Simulation summary

| crystal | symmetry | case | theory | result |
|---|---|---|---|---|
| beta-tin | #141 | -0.8% biaxial strain in the (100) plane | WC+SOC | mean density of states in a window of roughly ±0.2 eV centred on E_F 0.483 states/eV per atom; average Fermi velocity 12.35 10⁵ m/s |
| GaZn3Zr2 | #25 | - | HSE06 hybrid DFT | calculated E_gap 0.00 eV |
| SrMgO2 | P3121 | - | M06-SX | calculated smallest direct gap 5.138 eV |
| ordered HgSe0.2Te0.8 | #44 | - | PBEsol+D3(BJ) | formation energy from the elements -0.03 eV/atom |